Calculated properties

[r2SCAN+U] Mo₃NaCs₂F₁₂ in R3̄m: valence band effective density of states Nv at 300 K = 7e+20 cm^-3, separation of the two highest valence bands in the VBM spin channel = 0.00 eV
[r2SCAN+U] V₂CrCsO₇ in P2/c: valence band effective density of states Nv at 300 K = 1.4e+21 cm^-3, separation of the two highest valence bands in the VBM spin channel = 0.00 eV, energy spacing ΔE between the α- and β-spin valence-band tops = 1.08 eV
[r2SCAN+U] MgNiMnO₉P₂ in Pnma: valence band effective density of states Nv at 300 K = 4.1e+20 cm^-3, separation of the two highest valence bands in the VBM spin channel = 0.00 eV, energy spacing ΔE between the α- and β-spin valence-band tops = 0.13 eV
[r2SCAN+rVV10] NpNaKCl₆ in P3̄1c: valence band effective density of states Nv at 300 K = 1.8e+21 cm^-3, separation of the two highest valence bands in the VBM spin channel = 0.00 eV, energy spacing ΔE between the α- and β-spin valence-band tops = 1.18 eV
[r2SCAN+U+rVV10] CsMgVCl6 in C2: valence band effective density of states Nv at 300 K = 1e+21 cm^-3, separation of the two highest valence bands in the VBM spin channel = 0.01 eV, energy spacing ΔE between the α- and β-spin valence-band tops = 1.01 eV
[r2SCAN+rVV10] CeKSiS₄ in P2₁/m: valence band effective density of states Nv at 300 K = 8.3e+20 cm^-3, separation of the two highest valence bands in the VBM spin channel = 0.00 eV, energy spacing ΔE between the α- and β-spin valence-band tops = 1.40 eV
[r2SCAN+rVV10] C₆H₁₀GdN₃O₁₁P₂ in C2/c: valence band effective density of states Nv at 300 K = 7.4e+20 cm^-3, separation of the two highest valence bands in the VBM spin channel = 0.00 eV, energy spacing ΔE between the α- and β-spin valence-band tops = 0.03 eV
[r²SCAN] Cd₃CuRb₄F₁₂ in I4/mmm: valence band effective density of states Nv at 300 K = 7.8e+19 cm^-3, separation of the two highest valence bands in the VBM spin channel = 0.89 eV, energy spacing ΔE between the α- and β-spin valence-band tops = 0.61 eV
[r2SCAN+U] CaCrP₂O₈ in C2/m: valence band effective density of states Nv at 300 K = 4.7e+20 cm^-3, separation of the two highest valence bands in the VBM spin channel = 0.20 eV, energy spacing ΔE between the α- and β-spin valence-band tops = 0.20 eV
[r2SCAN+U] SrPaMo2O8 in I-4: valence band effective density of states Nv at 300 K = 6e+20 cm^-3, separation of the two highest valence bands in the VBM spin channel = 0.08 eV, energy spacing ΔE between the α- and β-spin valence-band tops = 2.26 eV
[r²SCAN] Pu₂AgLiSe₄ in P2/m: valence band effective density of states Nv at 300 K = 1.3e+19 cm^-3, separation of the two highest valence bands in the VBM spin channel = 0.21 eV, energy spacing ΔE between the α- and β-spin valence-band tops = 0.83 eV
[r2SCAN+U+rVV10] Co₂CuCsCl₈ in R3̄: valence band effective density of states Nv at 300 K = 2.4e+20 cm^-3, separation of the two highest valence bands in the VBM spin channel = 0.00 eV, energy spacing ΔE between the α- and β-spin valence-band tops = 0.13 eV